| Crystal | Space group | Case | Method | Remark | Result | experiment |
|---|---|---|---|---|---|---|
| rhombohedral In3GaSe2S2 | R3m, rhombohedral | - | PBE+D3(BJ) | - | lattice constant a 3.888 Å; c 48.52 Å | - |
| tetragonal VNbO4 | I4_1md, tetragonal | (110)-oriented surface, d_slab = 4.7 Å | SevenNet-0 (machine-learned potential) | - | surface formation energy 0.76 J m⁻² | - |
| ilmenite MgTiO3 | - | (11-20)-oriented surface, d_slab = 10.2 Å | PBE0 | - | EA 3.02 eV | - |
| cubic Fe3Si | Fm-3m, cubic | silicon-site aluminum (Al_Si), 1 in every 8 substituted | PET-OMat-S (machine-learned potential) | - | substitutional energy 0.49 eV | - |
| Si2CGe | R3m | neutral C-on-Si antisite (next to 1 C), 28-atom cell, from the pure elements | DFT-LDA | doubtful: it includes the strain energy of another functional's geometry | defect formation enthalpy ΔH_f 0.34 eV | - |
| tetragonal BaSrSi4 | I-4m2, tetragonal | (100)-oriented surface, d_slab = 9.0 Å | WC | - | density of states N(E) averaged over approximately E_F ± 0.2 eV 0.363 states/eV per atom | - |
| orthorhombic Tl2Ga2SeTe3 | Fmm2, orthorhombic | neutral tellurium vacancy defect (Vac_Te) (site 2 of 2), 32-site supercell | HSE06@PBE | - | computed largest energy gap near the Fermi level 0.633 eV; computed energy gap between occupied and unoccupied states 0.633 eV | - |
| orthorhombic Cd3WN4 | Pmn2_1, orthorhombic | - | PET-OMat-S (machine-learned potential) | - | volume 15.8 A^3/atom | - |
| Ba2Sb | I4/mmm | (100) surface, 5.3 Å film | DFT-LDA | - | ionization energy 0.24 eV | - |
| HfGeZrTiO8 | C2 | neutral Cu interstitial, 24-atom cell, from the pure elements | DFT (PBEsol) | doubtful: it relaxed to a cell whose proportions differ from the given one's by over 8% | defect formation enthalpy ΔH_f 4.71 eV | - |
| orthorhombic MnWCoNi | Fmmm, orthorhombic | - | MACE-MPA-0 (machine-learned potential) | - | bulk modulus B_0 187 GPa | - |
| Na3Li2ReO6 | C2 | - | DFT (PBE) | doubtful: it includes the strain energy of another functional's geometry | mixing energy relative to Na5ReO6 and Li5ReO6 in the C2/m structure 25.99 meV per atom | - |
| orthorhombic TiSiO4 | Cmmm, orthorhombic | (100)-oriented surface, d_slab = 12.6 Å | r2SCAN+rVV10 | - | ionization energy 8.01 eV | - |
| tetragonal Ba5SrPbSnO2 | P4/mmm, tetragonal | - | SevenNet-0+D3(BJ) (machine-learned potential) | - | bulk modulus B_0 43 GPa | - |
| orthorhombic Mg6SnAs | Amm2, orthorhombic | magnesium-site silver (Ag_Mg) (next to 10 Mg and 2 Sn), 8.33% Ag doping | DFT (PBEsol) | - | lattice constant a 5.015 Å; unit-cell parameter b 5.977 Å; c 11.42 Å; mean distance between the dopant and its 12 nearest neighbours 3.078 Å; change in cell volume per atom -2.777 % | - |
| HfGeO4 | Pc | - | mBJ | - | effective mass of electrons 0.66 m0 | - |
| hexagonal MoN | P6_3/mmc, hexagonal | molybdenum-site tungsten (W_Mo) (site 1 of 2), 1 in every 16 substituted | PET-OMAD-S (machine-learned potential) | - | substitutional energy 0.18 eV | - |
| Fe2SbAsS2 | P21 | - | DFT (PBE) | doubtful | directionally averaged hole effective mass (harmonic mean) 1.110 m0 | - |
| willemite-II Si3N4 | I-43d, cubic | neutral interstitial oxygen (O_i), supercell size: 56 atoms, chemical potential limit: N-rich | optB88-vdW | doubtful: it includes the strain energy of another functional's geometry | defect formation enthalpy ΔH_f 1.93 eV | - |
| monoclinic InGaAlN3 | Cm, monoclinic | (010)-oriented surface, d_slab = 4.9 Å | DFT (PBEsol) | - | EA 4.42 eV | - |
| monoclinic Ge3Si5 | Cm, monoclinic | neutral germanium vacancy defect (Vac_Ge) (site 1 of 3), supercell size: 32 atoms, chemical potential limit: Ge-rich | DFT-LDA | doubtful: it includes the strain energy of another functional's geometry | defect formation enthalpy ΔH_f 3.21 eV | - |
| zincblende GaN | - | nitrogen-site sulfur (S_N), 1 in every 16 substituted | SevenNet-l3i5 (machine-learned potential) | - | substitutional energy 0.87 eV | - |
| hcp Cu | - | (0001)-oriented surface, d_slab = 10.3 Å | DFT (PBEsol) | - | work function 4.96 eV | Cu (Fm-3m): work function 4.5 eV (approximate value) |
| hexagonal MoC | P6_3/mmc, hexagonal | (10-10)-oriented surface, d_slab = 5.0 Å | DFT (PBE) | - | mean NN distance 2.104 Å; slab thickness between the outermost nuclei 3.724 Å; minimum atomic pair distance r_min 2.091 Å | - |
| hexagonal NbWO4 | P-6m2, hexagonal | neutral niobium vacancy defect (Vac_Nb), relative to the pure elements, supercell of 24 atoms | r2SCAN meta-GGA | doubtful: it includes the strain energy of another functional's geometry | defect formation enthalpy ΔH_f 2.61 eV | - |
| wurtzite ZnO | - | (10-10)-oriented surface, d_slab = 14.2 Å | DFT (PBE) | - | mean NN distance 1.958 Å; slab thickness between the outermost nuclei 12.32 Å; minimum atomic pair distance r_min 1.869 Å | - |
| RuCuAl4 | I422 | (100) surface, 12.0 Å film | vdW-DF-C09 | doubtful: it includes the strain energy of another functional's geometry | surface formation energy 2.01 J m⁻² | - |
| triclinic Pd2AsP3 | P1, triclinic | - | PET-OMat-S (machine-learned potential) | - | volume 18.0 A^3/atom | - |
| tetragonal HfZr3O8 | I-42m, tetragonal | neutral zirconium vacancy defect (Vac_Zr) (site 1 of 2), relative to the pure elements, supercell of 24 atoms | DFT (PBE) | - | defect formation enthalpy ΔH_f 16.03 eV | - |
| tetragonal HfO2 | P4_2/nmc, tetragonal | (100)-oriented surface, d_slab = 3.6 Å | rev-vdW-DF2 | - | ionization energy 6.44 eV | - |
| SnGe3Si2N8 | Pm | V substituting for Ge (site 1 of 3), 1 in 6 | DFT (PBE) | - | lattice constant a 8.089 Å; unit-cell parameter b 3.115 Å; c 8.192 Å; mean distance between the dopant and its 4 nearest neighbours 1.874 Å; change in cell volume per atom 0.742 % | - |
| W3MoS6Se2 | Cm | - | SevenNet-l3i5+D3(BJ) (machine-learned potential) | - | bulk modulus B_0 62 GPa | - |